We ran r²SCAN on a neutral Mg vacancy defect in MgLaAu₄Zn₂ (space group R3̄m) (32-atom cell) and found that its N(E) within ~0.4 eV of EF is 0.409 states/eV per atom. We ran GAM on Ag substituting for Ni (next to 3 Al, 1 Cu, 3 Ni and 4 Ti) in Ti2Ni3CuAl2 (space group P3m1) (1 in 12) and found that its N(E) within ~0.4 eV of EF is 0.709 states/eV per atom. When Hf₂Ga₅ (space group P4/mbm) is calculated with r²SCAN, the N(E) within ~0.4 eV of EF is 0.448 states/eV per atom. We ran HSE on a neutral C vacancy (site 5 of 6) in Nb2WSi3C6 (space group P3m1) (48-atom cell) and found that its N(E) within ~0.4 eV of EF is 0.225 states/eV per atom.